Calculated properties

When a chlorine-on-sulfur substitution (Cl_S) (site 2 of 2) in Hf2TaS4Se2 (P-3m1, No. 164) (site fraction 1/16) is calculated with r2SCAN, the density of states within about 0.4 eV of the Fermi level is 0.321 states/eV per atom.
We ran r2SCAN+rVV10 on Sc4Nb6Ge5As (P1, No. 1) (pair in the middle configuration) and found that its density of states within about 0.4 eV of the Fermi level is 0.498 states/eV per atom and its interaction energy of the pair (negative for attraction) is -0.023 eV.
When TiZnGa (P6_3/mmc, No. 194) is calculated with SCAN+rVV10, the density of states within about 0.4 eV of the Fermi level is 0.395 states/eV per atom.
When a neutral indium monovacancy (V_In) in Ag9In2Bi (P4/mmm, No. 123) (24 atoms per supercell) is calculated with PBEsol, the density of states within about 0.4 eV of the Fermi level is 0.300 states/eV per atom.
When a boron-on-carbon substitution (B_C) (next to 3 Mn and 3 Ti) in MnTi3C2As2 (P3m1, No. 156) (site fraction 1/8) is calculated with r2SCAN, the density of states within about 0.4 eV of the Fermi level is 0.438 states/eV per atom, the spin polarisation near the Fermi level is -12.99 %, the net spin moment of the cell is 7.758 μB and the largest spin moment on one atom is 2.532 μB.
When a sulfur-on-oxygen substitution (S_O) in Y3InO (P6_3/mmc, No. 194) (site fraction 1/6) is calculated with r2SCAN+D3(BJ)-ATM, the density of states within about 0.4 eV of the Fermi level is 0.794 states/eV per atom.
When a neutral gallium monovacancy (V_Ga) (next to 3 Al and 9 Ga) in AgGa3Al (P6_3mc, No. 186) (40 atoms per supercell) is calculated with HSE06, the density of states within about 0.4 eV of the Fermi level is 0.301 states/eV per atom.
We ran HSE06 on a neutral Cu vacancy (7-fold site) in AgCu8Se6 (R-3) (30-atom cell) and found that its density of states within about 0.4 eV of the Fermi level is 0.460 states/eV per atom.
We ran HISS on Zr3S3Se2Te (P3m1) and found that its density of states within about 0.4 eV of the Fermi level is 0.162 states/eV per atom.
When an iron-on-iridium substitution (Fe_Ir) in Cu3Au-type VIr3 (dopant: Fe, 8.33%) is calculated with r2SCAN, the density of states within about 0.4 eV of the Fermi level is 0.630 states/eV per atom, the spin polarisation near the Fermi level is -20.07 %, the net spin moment of the cell is 1.578 μB and the largest spin moment on one atom is 2.695 μB.
We ran PBEsol on lacunar spinel V4AlS8 (F-43m, No. 216) and found that its density of states within about 0.4 eV of the Fermi level is 0.636 states/eV per atom.
When SrWGaO5 (C2/c, No. 15) is calculated with PBEsol, the density of states within about 0.4 eV of the Fermi level is 0.355 states/eV per atom.
We ran r2SCAN on a niobium-on-tungsten substitution (Nb_W) in WVO4 (P-42_1m, No. 113) (dopant: Nb, 12.5%) and found that its density of states within about 0.4 eV of the Fermi level is 0.306 states/eV per atom, its spin polarisation near the Fermi level is 64.64 % and its largest spin moment on one atom is 1.872 μB.
When a bismuth-on-manganese substitution (Bi_Mn) in hexagonal MnCoGe (P6_3/mmc, No. 194) (site fraction 1/12) is calculated with PBEsol (remark: doubtful: it relaxed to a cell whose proportions differ from the given one's by over 8%), the density of states within about 0.4 eV of the Fermi level is 0.824 states/eV per atom, the spin polarisation near the Fermi level is -10.82 %, the net spin moment of the cell is 30.29 μB and the largest spin moment on one atom is 2.900 μB.
When HfCr3 (C2/m, No. 12) is calculated with r2SCAN, the density of states within about 0.4 eV of the Fermi level is 0.727 states/eV per atom.
When Cr5MnSi2 (P-4m2) is calculated with vdW-DF3-opt2, the density of states within about 0.4 eV of the Fermi level is 0.765 states/eV per atom.
We ran rVV10 on HfSeTe (C2/m, No. 12) and found that its density of states within about 0.4 eV of the Fermi level is 0.181 states/eV per atom.
When Sr2Ir3Rh (R-3m, No. 166) is calculated with optB88-vdW, the density of states within about 0.4 eV of the Fermi level is 1.049 states/eV per atom.
We ran r2SCAN on a 2D form of GeSbTe3 and found that its density of states within about 0.4 eV of the Fermi level is 0.508 states/eV per atom.
We ran r2SCAN on VWSn (I4/mmm, No. 139) and found that its density of states within about 0.4 eV of the Fermi level is 0.769 states/eV per atom.
We ran r2SCAN on a mercury-on-gold substitution (Hg_Au) in PdAuAgCu (P4mm, No. 99) (site fraction 1/8) and found that its density of states within about 0.4 eV of the Fermi level is 0.304 states/eV per atom.
We ran r2SCAN on a platinum-on-titanium substitution (Pt_Ti) (15-fold site) in hexagonal pentatitanium trisilicide (site fraction 1/20) and found that its density of states within about 0.4 eV of the Fermi level is 0.679 states/eV per atom.
We ran PBEsol on a lanthanum-on-strontium substitution (La_Sr) (3-fold site) in Sr5Pd2In (Fmmm, No. 69) (site fraction 1/20) and found that its density of states within about 0.4 eV of the Fermi level is 0.609 states/eV per atom.
When Au5Sb3 (Pmm2, No. 25) is calculated with HSE06 (remark: doubtful), the density of states within about 0.4 eV of the Fermi level is 0.281 states/eV per atom.
We ran PBEsol on Ta3Nb4N7 (Amm2, No. 38) and found that its density of states within about 0.4 eV of the Fermi level is 0.126 states/eV per atom.
When a lutetium-on-indium substitution (Lu_In) (11-fold site) in Ni2In3 (P-3m1, No. 164) (site fraction 1/18) is calculated with mBEEF, the density of states within about 0.4 eV of the Fermi level is 0.347 states/eV per atom.
When La3Cu2Zn7 (C2/m, No. 12) is calculated with HSE06, the density of states within about 0.4 eV of the Fermi level is 0.496 states/eV per atom.
When Al substituting for Fe (next to 3 Fe and 5 Si) in Fe2Si (P-3m1) (1 in 24) is calculated with PBEsol, the density of states within about 0.4 eV of the Fermi level is 0.642 states/eV per atom, the spin polarisation near the Fermi level is 20.17 %, the net spin moment of the cell is 24.9 μB and the largest spin moment on one atom is 2.602 μB.
We ran HSEsol+SOC on a neutral Pd vacancy in ScPdZn4 (F-43m) (24-atom cell) and found that its density of states within about 0.4 eV of the Fermi level is 0.412 states/eV per atom.
When a lutetium-on-scandium substitution (Lu_Sc) in ScTiCu4Al2 (Fddd, No. 70) (site fraction 1/4) is calculated with r2SCAN, the density of states within about 0.4 eV of the Fermi level is 0.308 states/eV per atom.
When a cadmium-on-palladium substitution (Cd_Pd) (next to 6 Al and 7 Pd) in Pd5Al3 (Pbam, No. 55) (dopant: Cd, 10%) is calculated with PBEsol, the density of states within about 0.4 eV of the Fermi level is 0.351 states/eV per atom.
When CaNi4O8 (R-3m, No. 166) is calculated with r2SCAN, the density of states within about 0.4 eV of the Fermi level is 0.292 states/eV per atom, the spin polarisation near the Fermi level is 13.12 % and the largest spin moment on one atom is 1.686 μB.